First-principles data

r2SCAN+rVV10 run on clean GaAs(001)-β2(2×4), reaction SiH4(g) → SiH3* + H* (dissociative adsorption) at the two atoms of one dimer (bare As and bare As), the dimer is a top one, 2.55 nm² cell finished: TS distance between the Si and As atoms that become bonded = 2.42 angstrom, TS distance between the H and As atoms that become bonded = 1.82 angstrom, TS bond length of the Si–H bond that is cleaved = 1.95 angstrom, lower bound on the imaginary frequency of the transition state = 408 cm^-1